## CuCoZnGa [No. 216]
DFT-r2SCAN results
mass per unit volume: 8.622 g/cc
⟨d$_{NN}$⟩: 2.526 Å
cell parameter a: 5.833 Å
average Cu-site bond length (8 nearest neighbors): 2.526 Å

## Ba$_2$HfO$_4$ [No. 55]
r2SCAN-L results
hole conductivity effective mass (directional harmonic mean): 1.579 m_0